Within HSE, a tetragonal Zn3AuIr2(110) slab (No. 123) (film 6.5 angstroms in thickness) is found to have an electronic density of states near the Fermi level (within about 0.2 eV) of 0.326 states/eV per atom.

Within MS-B86bl, the (10-10) surface of BaPd2Au (R-3m) (8.0 Å film) is found to have an electronic density of states near the Fermi level (within about 0.2 eV) of 0.478 states/eV per atom.

tetragonal ZnNi2Sc (No. 123) was studied in LDA, where its electronic density of states near the Fermi level (within about 0.2 eV) equals 0.448 states/eV per atom.

A (010) thin film of Ga2PtCa (about 10 Å thick, with europium in place of the outermost calcium) was studied in HISS, where its electronic density of states near the Fermi level (within about 0.2 eV) equals 0.380 states/eV per atom, its spin polarization ratio near the Fermi energy equals -7.23 % and its maximum site-projected spin moment equals 6.994 Bohr magnetons.

a monoclinic Ga2In3Mg4(001) slab (No. 12) (film 8.9 angstroms in thickness) was studied in r²SCAN (remark: doubtful), where its electronic density of states near the Fermi level (within about 0.2 eV) equals 0.494 states/eV per atom.

Within GGA-PBEsol, a trigonal BiZrHfSb(11-20) slab (No. 164) (film 4.1 angstroms in thickness) is found to have an electronic density of states near the Fermi level (within about 0.2 eV) of 0.716 states/eV per atom.

a trigonal ZnMo2(10-10) slab (No. 164) (film 15.3 angstroms in thickness) was studied in r²SCAN, where its electronic density of states near the Fermi level (within about 0.2 eV) equals 0.675 states/eV per atom.

Within GGA-PBEsol, a monoclinic RuYO4(001) slab (No. 14) (film 3.6 angstroms in thickness) (remark: doubtful: this method may have relaxed the cell to another structure than the given one) is found to have an electronic density of states near the Fermi level (within about 0.2 eV) of 0.934 states/eV per atom.

Within GGA-PBEsol, a (100) film of Pd8Ag (about 8 Å thick ({110} on the underlying cubic axes), with Co for the outermost Pd) is found to have an electronic density of states near the Fermi level (within about 0.2 eV) of 1.246 states/eV per atom, a spin polarization ratio near the Fermi energy of -77.08 % and a maximum site-projected spin moment of 2.071 Bohr magnetons.

Within r²SCAN+D3(BJ), trigonal NbZrHfS6 (No. 149) is found to have an electronic density of states near the Fermi level (within about 0.2 eV) of 0.480 states/eV per atom.

a trigonal ZnPt6La2(0001) slab (No. 164) (film 6.1 angstroms in thickness) was studied in BEEF-vdW, where its electronic density of states near the Fermi level (within about 0.2 eV) equals 0.325 states/eV per atom.

Within HSE, orthorhombic RuMoNb3 (No. 63) is found to have an electronic density of states near the Fermi level (within about 0.2 eV) of 0.303 states/eV per atom.

rhombohedral AgSrBa2 (No. 160) was studied in HISS, where its electronic density of states near the Fermi level (within about 0.2 eV) equals 1.084 states/eV per atom and its average v_F equals 2.593 10⁵ m/s.

Within GGA-PBEsol, a tetragonal Rh3TiHf2(101) slab (No. 123) (film 8.8 angstroms in thickness) is found to have an electronic density of states near the Fermi level (within about 0.2 eV) of 0.909 states/eV per atom.

hexagonal GaPd2Sc (No. 194) was studied in optB88-vdW, where its electronic density of states near the Fermi level (within about 0.2 eV) equals 0.630 states/eV per atom.

Within WC, a (001) thin film of Sn2In (about 7 Å thick, with antimony in place of the outermost tin) (remark: doubtful) is found to have an electronic density of states near the Fermi level (within about 0.2 eV) of 0.749 states/eV per atom.

The (11-20) surface of CaPtGa (P-6m2) (4.3 Å film) was studied in r²SCAN (remark: doubtful), where its electronic density of states near the Fermi level (within about 0.2 eV) equals 0.512 states/eV per atom.

The (101) surface of Zr2Sn (I4/mcm) (8.7 Å film) was studied in v2-sregTM, where its electronic density of states near the Fermi level (within about 0.2 eV) equals 0.880 states/eV per atom.

a monoclinic BiSn2Ag(100) slab (No. 11) (film 7.9 angstroms in thickness) was studied in HSE, where its electronic density of states near the Fermi level (within about 0.2 eV) equals 0.294 states/eV per atom.

tetragonal AuZr8 (No. 139) was studied in rev-vdW-DF2, where its electronic density of states near the Fermi level (within about 0.2 eV) equals 1.358 states/eV per atom.

an orthorhombic CuTi5(100) slab (No. 65) (film 6.0 angstroms in thickness) was studied in r²SCAN, where its electronic density of states near the Fermi level (within about 0.2 eV) equals 1.524 states/eV per atom.

a tetragonal Ga2AgPt2(100) slab (No. 127) (film 11.1 angstroms in thickness) was studied in optB88-vdW, where its electronic density of states near the Fermi level (within about 0.2 eV) equals 0.298 states/eV per atom.

an orthorhombic BiIn2Te(001) slab (No. 63) (film 15.3 angstroms in thickness) was studied in GGA-PBEsol, where its electronic density of states near the Fermi level (within about 0.2 eV) equals 0.288 states/eV per atom.

a tetragonal Au4Pd2Ca(101) slab (No. 139) (film 12.7 angstroms in thickness) was studied in rev-vdW-DF2 (remark: doubtful), where its electronic density of states near the Fermi level (within about 0.2 eV) equals 0.335 states/eV per atom.

Within r²SCAN, tetragonal AuNb2 (No. 129) is found to have an electronic density of states near the Fermi level (within about 0.2 eV) of 0.773 states/eV per atom.

Within GGA-PBEsol, a hexagonal Ga2Pt4HfY(11-20) slab (No. 187) (film 4.3 angstroms in thickness) (remark: doubtful) is found to have an electronic density of states near the Fermi level (within about 0.2 eV) of 0.497 states/eV per atom.

The (100) surface of Pd5Au4Ag2 (P-1) (14.3 Å film) was studied in r²SCAN, where its electronic density of states near the Fermi level (within about 0.2 eV) equals 0.437 states/eV per atom.

AlB2-type molybdenum diboride was studied in GGA-PBEsol, where its electronic density of states near the Fermi level (within about 0.2 eV) equals 0.482 states/eV per atom and its average v_F equals 6.539 10⁵ m/s.

a hexagonal Hg2Yb(11-20) slab (No. 191) (film 9.7 angstroms in thickness) was studied in HSE03 (remark: doubtful), where its electronic density of states near the Fermi level (within about 0.2 eV) equals 0.650 states/eV per atom.

Within HSE, the (001) surface of GdAg2 (I4/mmm) (13.9 Å film) is found to have an electronic density of states near the Fermi level (within about 0.2 eV) of 0.393 states/eV per atom, a spin polarization ratio near the Fermi energy of 36.09 % and a maximum site-projected spin moment of 7.238 Bohr magnetons.

bcc gold was studied in GGA-PBEsol, where its electronic density of states near the Fermi level (within about 0.2 eV) equals 0.279 states/eV per atom and its average v_F equals 14.02 10⁵ m/s.

a monoclinic Ga3ZnLa(001) slab (No. 11) (film 22.8 angstroms in thickness) was studied in BEEF-vdW, where its electronic density of states near the Fermi level (within about 0.2 eV) equals 0.359 states/eV per atom.